Simulation summary

crystal	symmetry	method	remark	lowest antisite pair formation energy [eV]
BaAu2SnSe4	P422	r²SCAN	another defect is cheaper	2.05